DFT results

Nb2Mo2C3 [C2/m, No. 12], Ti_Nb defect, 1 in 8
functional: r²SCAN
substitution energy: -0.92 eV